{"formula": "MgLaScO4", "sg": "Aem2", "xc": "DFT-PBEsol", "volume [Å³ per atom]": 12}
{"formula": "chalcopyrite AgAlTe2", "case": "biaxially strained by +3% in the (100) plane, cell otherwise fixed", "xc": "DFT-HSE06", "mean electron mass [electron masses]": 0.13}
{"formula": "Ti2Ag3", "sg": "I4/mmm", "case": "at 5 GPa", "xc": "DFT-HSE06", "net moment [μB per atom]": 0.5}
{"formula": "CaAt2", "sg": "P-3m1", "xc": "HSE06+D3", "volume [Å³ per atom]": 45}
{"formula": "Bi6O8S", "sg": "R-3", "xc": "evGW0@r2SCAN", "calculated band gap [eV]": 2.9}
{"formula": "Ba2SbBr", "sg": "R-3m", "xc": "DFT-r2SCAN", "remark": "doubtful: two programs disagree under PBEsol", "volume [Å³ per atom]": 43}
{"formula": "Bi6O8Te", "sg": "R-3", "xc": "DFT-r2SCAN", "median energy of the optical transitions [eV]": 4.802}
{"formula": "BaCaPBr", "sg": "R-3m", "xc": "DFT-HSE06", "remark": "doubtful", "hole mass (harmonic mean over directions) [m_e]": 5.854}
{"formula": "naphthalene (C10H8)", "case": "under an applied pressure of 1.5 GPa", "xc": "TASK", "hole mass (harmonic mean over directions) [m_e]": 2.469}
{"formula": "CoAg6Al", "sg": "P4/mmm", "xc": "PET-OMat-S (machine-learned potential)", "bulk modulus [GPa]": 98}
{"formula": "MnPt7Si2", "sg": "I4/mmm", "case": "uniaxially strained by -1% along [001]", "xc": "DFT-PBEsol", "mean transverse strain [%]": 0.355}
{"formula": "FeCo3Pt", "sg": "P21/m", "case": "-1.5% biaxial strain in the (001) plane", "xc": "DFT-PBEsol", "density of states within about 0.2 eV of the Fermi level [states/eV per atom]": 0.980, "spin polarisation near the Fermi level [%]": -53.94, "largest spin moment on one atom [μB]": 2.642, "energy relative to the unstrained cell [meV/atom]": 5.683, "mean in-plane stress, positive in tension [GPa]": -5.217}